Simulation summary

rev-vdW-DF2 run on reaction SiClI3* → SiI3* + Cl* on Si-terminated ZrSi2(021) (axes c < a < b) (remark: not checked against measurements) finished: ΔE_rxn (species adsorbed separately) = -1.59 eV
RPBE run on As_2O≡Ga• centre near the interface of Al2O3 on Ga-terminated GaAs(001), 0.5 Å into the GaAs from interface 2, the lower cation-terminated (001) face of GaAs against Al2O3, total charge 0, reaction: among the atoms of Ga• + HCl, a step that breaks Ga-As, O-Al, O-Al and O-H and forms Ga-H, Al-O and O-Al (remark: one path at one site in one model; an end point may not be fully relaxed; may include a change elsewhere in the stack; the path dips below its end; not checked against measurements) finished: ΔE_FS vs. DB⁰ + HCl(g) = 1.09 eV
optB88-vdW//r²SCAN+rVV10 run on amorphous HfO2 with 6.7 OH per nm², reaction Hf(NMe2)4 → HfC8H24N4(H)* (in which the surface's O-H bond parts, with what it took from the surface in brackets; Hf(NMe2)4 = tetrakis(dimethylamido)hafnium) at a full inhibitor layer of trimethoxy(phenyl)silane (bound by SiPh(OMe)3 + H* → SiC8H11O2* + CH4O; 2.5 per nm²), less one molecule per cell,, 1.19 nm² cell (remark: not checked against measurements; a product has no bond to the surface, and might desorb; one patch of a glass that a learned potential made; the reference layer relaxed to a lower form) finished: ΔE, separated reactants → adsorbed products = -0.83 eV
CCSD(T)//ωB97X-D3(BJ) run on gas-phase dissociative electron attachment e⁻ + Te(vinyl) → Te + C2H3⁻ (remark: not checked against measurements) finished: 0 K thermochemical limit for the reaction = 1.92 eV
a collision-limit estimate on r²SCAN-D4//PBE0-D3(BJ) run on gas-phase reaction PCl2(NCO) → PCl2 + NCO (remark: not checked against measurements) finished: upper limit of log10 k∞ (k∞ in s⁻¹) at 200 °C = -18.5, upper limit of log10 k∞ (k∞ in s⁻¹) at 300 °C = -12.1, upper limit of log10 k∞ (k∞ in s⁻¹) at 400 °C = -7.6
r²SCAN+SOC run on LuRhIn (Pnma), r2SCAN structure, axes b < a < c finished: specific Sharvin conductance, (111) plane = 0.498 ×10¹⁵ S/m²
rev-vdW-DF2 run on Mo(OH) adsorbed on Si-terminated tetragonal MoSi2(112) (remark: this method missed its lab check) finished: formation energy (reference species: Mo(s), H2O(g), H2(g)) = -0.81 eV
r²SCAN + a Boltzmann size-effect model run on delta-Al3Ni2 (P-3m1), averaged over orientations, single crystal with fully diffuse surfaces (remark: not checked against measurements; its bulk resistivity comes from a calculation that missed its lab check) finished: electrical resistivity as a 5 nm thin film at 295 K = 18.2 μΩ-cm, electrical resistivity as a 10 nm thin film at 295 K = 12.2 μΩ-cm, electrical resistivity as a 20 nm thin film at 295 K = 8.83 μΩ-cm, electrical resistivity as a 50 nm thin film at 295 K = 6.55 μΩ-cm
RPBE//rev-vdW-DF2 run on atomic Cl adsorbed on Rh(111) precovered with 6.0 I per nm², 1.01 nm² cell (remark: the same calculation in rev-vdW-DF2 missed its lab check on clean surfaces) finished: adsorption energy E_ads (negative = bound) = -2.28 eV, ΔΔE_ads vs. clean surface (positive = weaker binding) = 0.68 eV
DFT (LDA) run on wurtzite GaN with Sc on 16.7% of the cation sites, with the dopants filling whole columns along c, stress-free, Ga40Sc8N48 cell, single domain (remark: not checked against measurements) finished: piezoelectric stress coefficient e33 = 1.25 C/m2, piezoelectric stress coefficient e31 = -0.51 C/m2, piezoelectric stress coefficient e15 = -0.31 C/m2, effective e31 of a clamped film = -0.96 C/m2
r²SCAN+rVV10 run on one W atom on free-standing pristine monolayer 1H-MoS2, at 6% biaxial tension (remark: not checked against measurements; assumes that the spin changes freely) finished: penetration barrier through the sheet from the landing site = 2.49 eV
PBE0-D3(BJ)/SMD//B3LYP-D4 run on aqueous GeH3-SnH3 + OH⁻ reaction (Ge–Sn cleavage, GeSn cluster model), 3 further explicit waters, etchant at 1 mol/L, direct path with no adduct (remark: this method missed its lab check) finished: relative Gibbs energy of the pre-reactive complex (25 °C, separated reactants as zero) = 29.5 kJ/mol, TS1 Gibbs energy minus the sum of the isolated reactant Gibbs energies (Ge-O formation, Ge-Sn scission, T = 25 °C) = 72.2 kJ/mol, Gibbs free energy change from the separated reactants to the bond-cleaved intermediate bearing a new group on the central atom at 25 °C = 56.9 kJ/mol, G_rel of the 2nd TS (H transfer, 25 °C, reference: reactants at infinite separation) = 102.6 kJ/mol, Gibbs free energy of the product complex relative to the separated reactants at 25 °C = 53.5 kJ/mol
RPBE run on rock-salt TiN (Fm-3m), Sc on Ti's site (remark: not checked against measurements) finished: defect relaxation volume = 3.3 Å³, slope of the defect formation energy versus biaxial strain in the (001) plane (tensile positive) = -83 meV/%, dE_f/dε (uniaxial stress ∥ [100], tensile ε > 0) = -34 meV/%
transition-state theory on optB88-vdW//r²SCAN+rVV10 run on bare Cu(111), reaction iPrOH → C3H7O* + H* (by C-H scission; iPrOH = isopropanol), 0.88 nm² cell, gas at 10 Pa (remark: r2SCAN+rVV10 missed its lab check on sticking probabilities; a structure isn't fully relaxed; assumes that the H is carried off; with estimated vibrations) finished: base-10 logarithm of the per-site net rate in s⁻¹ at 150 °C, assuming no competing reactions = -7.6, base-10 logarithm of the per-site net rate in s⁻¹ at 250 °C, assuming no competing reactions = -6.0, base-10 logarithm of the per-site net rate in s⁻¹ at 350 °C, assuming no competing reactions = -4.9, base-10 logarithm of the per-site net rate in s⁻¹ at 450 °C, assuming no competing reactions = -4.1
DD-PBE0 run on amorphous InGaZnO4 with one added water molecule (intact or forming two hydroxyl groups), at a site beside a void where it rests at charge 0 as two hydroxyls, with O bonded to Ga at 1.87 Å, In at 2.23 Å, and O bonded to Zn at 1.99 Å, In at 2.12 Å, Fermi level at the conduction band minimum, against water vapour (remark: a learned potential made the glass; not checked against measurements, and a related check on crystals missed; without dispersion; one site in one model) finished: energy of formation for charge state 0 = -0.77 eV
rev-vdW-DF2 run on C2H5 on the Ni/Si-terminated (111) surface of NiSi (remark: this method missed its lab check) finished: reaction energy of formation from gaseous CH4 and gaseous H2 = 0.16 eV
DFT-HSE06 run on alpha-quartz SiO2 (P3221), C on O's site next to Ge on Si's site, charge 0, spin 1, about C1 symmetry, nucleus: O with 2 Si at 1.61 Å, 3.22 Å from the atom with the most spin finished: site-projected net spin of p character (PAW sphere) = 0.007 electrons
harmonic transition-state theory on rev-vdW-DF2 run on elementary step Sc(CH3NC(CH3)NCH2)* ⟶ Sc* + CH3NC(CH3)NCH2* on Al/Sc-terminated Al3Sc(111) (remark: this method missed its lab check on barriers; no saddle was found on the path) finished: decadic logarithm of the forward rate coefficient in s⁻¹ at 200 °C = 0.9, decadic logarithm of the forward rate coefficient in s⁻¹ at 300 °C = 3.0, decadic logarithm of the forward rate coefficient in s⁻¹ at 400 °C = 4.4, log10(k_rev/s⁻¹) at 300 °C, per site at unit coverages = 10.6
LAK + Boltzmann transport with a constant relaxation time run on hexagonal PTi2 (P-62m), r2SCAN structure (remark: the same calculation in r2SCAN missed its lab check on Hall coefficients for a constant mean free path) finished: 295 K ordinary Hall coeff. (low field, B along a, − for electrons, + for holes) = -0.305 ×10⁻¹⁰ m³/C, weak-field ordinary Hall constant at 295 K for a c-axis field (positive if hole-like) = -2.20 ×10⁻¹⁰ m³/C, ordinary R_H at 295 K (low-field limit, directional average, negative if electron-like) = -0.936 ×10⁻¹⁰ m³/C
PBE0-D3(BJ)/SMD//B3LYP-D4 run on aqueous cleavage of the Si-O bond of SiF2-O in the ring SiF2O(SiH2O)4 (a cluster model of SiO2) by HF2⁻, 3 further explicit waters, etchant at 1 mol/L, associative path (remark: this method missed its lab check) finished: free energy of the Si–O bond-breaking transition state TS4 relative to the isolated reactants at 25 °C = 12.2 kJ/mol, Gibbs free energy of the product complex relative to the separated reactants at 25 °C = -5.1 kJ/mol
r²SCAN+rVV10 run on the 180° domain wall on (21-30) in wurtzite Al0.954Sc0.046N, an IDB* with a kink every 2½ cells, whose step moves those kinks, one random arrangement of 216 sites finished: mean Al bond length inside a domain = 1.892 Å, mean Sc bond length inside a domain = 2.053 Å, average bond length of Al at the domain wall = 1.887 Å, average bond length of Sc at the domain wall = 2.056 Å
ωB97M-V//ωB97X-D3(BJ) run on gas-phase dipolar dissociation e⁻ + W(C2H4)(CO)5 → W(C2H4)(CO)4⁻ + CO⁺ + e⁻ (remark: not checked against measurements) finished: 0 K thermochemical limit for the reaction = 14.15 eV
RPBE + Boltzmann transport run on B20 PtAl (P213) (remark: the same calculation in r2SCAN missed its lab check) finished: phonon-limited electron mean free path at 295 K, calculated as ρλ divided by the phonon-limited resistivity = 13.3 nm, current-weighted average mean free path of electrons at 295 K = 15.9 nm
rev-vdW-DF2 run on cubic Pt (Fm-3m) finished: nearest-neighbor Pt-Pt distance = 2.796 Å
PBEsol + Boltzmann transport with a constant mean free path run on SrPt2As2 (P4/nmm), r2SCAN structure (remark: not checked against measurements) finished: three-axis-averaged transverse orbital Δρ/ρ(0) at Bℓ = 100 T nm (ℓ the mean free path) = 2.2 %, three-axis-averaged transverse orbital Δρ/ρ(0) at Bℓ = 1000 T nm (ℓ the mean free path) = 55 %, longitudinal orbital magnetoresistance Δρ/ρ at Bℓ = 100 T nm, averaged over three axes = 1.1 %, longitudinal orbital magnetoresistance Δρ/ρ at Bℓ = 1000 T nm, averaged over three axes = 15 %
transition-state theory on rev-vdW-DF2//r²SCAN+rVV10 run on AlN(0001) with θ(NH2) = 0.75 and θ(NH3) = 0.25 per top-layer Al atom, reaction N-H* + Mo(MeCp)(CO)2(NO) → N-Mo(CO)2(NO)* + MeCpH (Mo(MeCp)(CO)2(NO) = dicarbonyl(methylcyclopentadienyl)(nitrosyl)molybdenum), 1.00 nm² cell, gas at 10 Pa (remark: this method missed its lab check on sticking probabilities; a higher saddle may lie on the way; the polar slab has an unscreened field; with estimated vibrations) finished: log k (base 10, k in s⁻¹) for the surface reaction from the adsorbed state at 250 °C = -14.8
DFT-HSE06 run on HfO2/SiO2 dielectric stack on the (001) surface of Si0.75Ge0.25 constrained in plane to the Si lattice constant, Si atom (bonded to 1 H at 1.46 Å and 3 O at 1.61 to 1.62 Å; bonded to the added H; 2.9 Å into the amorphous SiO2 from the SiO2/HfO2 interface nearest the channel's upper face) at interstitial H (charge -1; 2.2 Å into the amorphous SiO2 from the Si0.75Ge0.25/SiO2 interface at the channel's upper face) in a stack (remark: one small model of the interface; the alloy is an ordered stand-in; includes a wider rearrangement of the stack; atoms move off their sites) finished: ground-state intrinsic atomic orbital charge q_IAO of Si = 1.56 e
LAK on r²SCAN geometries run on amorphous In-Ga-Zn oxide (In:Ga:Zn = 1:2:1), In atom (bonded to 6 O; 3.18 Å from the defect) at an O vacancy holding one H (charge -1; as H on metal; the missing O was bonded to 1 In, 2 Ga and 1 Zn; nearest metals Ga at 1.8 Å, In at 2.0 Å, In at 2.2 Å, Zn at 2.5 Å and In at 3.2 Å) (remark: such values missed their lab check, which had only other elements; a learned potential made the glass; the structure isn't a minimum in HSE06; metals trap two of the electrons, and in HSE06 such forms are almost never as stable as charge +1) finished: C_Q (e²qQ/h) of ¹¹⁵In = -262 MHz
r²SCAN-D4/SMD//B3LYP-D4 run on oxidative attack of aqueous H2O2, together with HF, on the Ge–Si bond of the SiGe model cluster Ge(SiH3)(OH)2-SiH3, 3 further explicit waters, etchant at 1 mol/L, its parts already together, multistep oxidation (remark: this method missed its lab check; the change with temperature is unreliable; ωB97M-V's barriers for Ge and SiGe are far above those from measured etch rates) finished: log10(k_Eyring/s⁻¹) per bond at 80 °C with 1 mol/L pre-associated etchant = 3.7
ωB97M-V//r²SCAN+rVV10 run on hydroxylated wurtzite ZnO(0001), with 5.6 bridging OH per nm², reaction O-H* + SnMe4 → O-SnMe3* + CH4 (first ligand exchange), 1.08 nm² cell (remark: not checked against measurements; the polar slab has an unscreened field) finished: adsorption energy before reaction, E(adsorbed) − E(separated) = -0.64 eV, reaction energy ΔE, separated reactants → separated products = -0.89 eV, reaction energy for the lowest-energy site found, between separated reactants and separated products = -0.99 eV, energy of reaction from isolated reactants to adsorbed products, before any product desorbs = -1.19 eV, desorption energy of the gaseous product = 0.29 eV
ωB97X-D3(BJ) run on gaseous SnO(OH)2⁻, doublet, anion of: dihydroxooxotin finished: zero-point energy correction = 0.750 eV, lowest harmonic vibrational frequency = 148 cm⁻¹, highest harmonic frequency = 3870 cm⁻¹
ωB97M-V//ωB97X-D3(BJ) run on dissociative electron ionisation of isolated P(OH) (products: P, OH⁺, 2 e⁻) (remark: not checked against measurements) finished: 0 K thermochemical limit for the reaction = 16.80 eV